Computed values

According to rev-vdW-DF2, CH3NH2 adsorbed on Al/Ni-terminated NiAl(110) (remark: this method missed its lab check on binding energies) has a harmonic free energy of adsorption at 10 Pa and 200 °C of 0.17 eV, a harmonic free energy of adsorption at 10 Pa and 300 °C of 0.41 eV and a harmonic free energy of adsorption at 10 Pa and 400 °C of 0.65 eV.
According to r²SCAN+rVV10//rev-vdW-DF2, SiBr(CH$_{3}$)$_{3}$ on Mo(110) (remark: the same calculation in rev-vdW-DF2 missed its lab check on binding energies) has a harmonic free energy of adsorption at 10 Pa and 200 °C of 0.26 eV, a harmonic free energy of adsorption at 10 Pa and 300 °C of 0.50 eV and a harmonic free energy of adsorption at 10 Pa and 400 °C of 0.74 eV.
At the RPBE//rev-vdW-DF2 level, AlCl2F/CoAl(110) with mixed Al/Co termination (remark: the same calculation in rev-vdW-DF2 missed its lab check on binding energies; some starts fell apart, so it may be short-lived) shows a harmonic free energy of adsorption at 10 Pa and 200 °C of 0.19 eV, a harmonic free energy of adsorption at 10 Pa and 300 °C of 0.45 eV and a harmonic free energy of adsorption at 10 Pa and 400 °C of 0.71 eV.
According to rev-vdW-DF2, CH$_{3}$NH$_{2}$ on Rh(111) (remark: this method missed its lab check on binding energies) has a harmonic free energy of adsorption at 10 Pa and 200 °C of -0.09 eV, a harmonic free energy of adsorption at 10 Pa and 300 °C of 0.15 eV and a harmonic free energy of adsorption at 10 Pa and 400 °C of 0.40 eV.